Computed values

* baddeleyite-type hafnium oxide, Sn–C defect pair (Sn_Hf–C_O), defect charge +2, O site with CN = 3, host d(O–Hf) = 2.04–2.14 Å: r²SCAN (remark: such values missed their lab check, which had only other elements) initial-state Hf 4f core-level binding energy shift relative to the pristine crystal for an atom 2.8 Å from the defect center 0.69 eV, initial-state Hf 4f core-level binding energy shift relative to the pristine crystal for an atom 3.4 Å from the defect center 0.59 eV, initial-state Hf 4f core-level binding energy shift relative to the pristine crystal for an atom 3.8 Å from the defect center 0.37 eV